When an isolated slab with 5 metal-atom layers built from bulk P21/c Hf0.5Zr0.5O2 in the (010) orientation (Hf and Zr in alternate planes, bare) is calculated with one-shot HSE06 on r2SCAN+rVV10 orbitals and geometries (remark: not checked against measurements; it may have no barrier to the lower form; only metastable; the k-mesh can miss a band edge), the electron affinity (from the bulk band edge, face with the higher vacuum level) is 3.44 eV and the electron affinity (from the bulk band edge, face with the lower vacuum level) is 3.26 eV.
We ran r2SCAN+rVV10 on a substrate-free HfO2 film 4 cation layers thick, cut parallel to the (111) plane of the cubic Fm-3m crystal (bare, held to its symmetry) (remark: not checked against measurements; keeps its phase only while its symmetry is held; the k-mesh can miss a band edge) and found that its electron affinity (from the bulk band edge, mean of both faces) is 2.87 eV.
When a substrate-free ZrO2 film 6 cation layers thick, cut parallel to the (110) plane of the tetragonal P42/nmc crystal (indexed on a 3.6 × 3.6 × 5.2 Å cell, 2×1 cell, bare, held to its symmetry) is calculated with one-shot HSE06 on r2SCAN+rVV10 orbitals and geometries (remark: not checked against measurements; keeps its phase only while its symmetry is held; the k-mesh can miss a band edge), the electron affinity (from the bulk band edge, mean of both faces) is 3.42 eV.
We ran r2SCAN+rVV10 on c-CeO2(110) (fluorite, Fm-3m, free-standing slab, 8 cation layers) (with 1 × (O replaced by 2 Cl) on each face per 42 Å² cell) (remark: not checked against measurements; the k-mesh can miss a band edge) and found that its electron affinity (from the bulk band edge, mean of both faces) is 6.47 eV.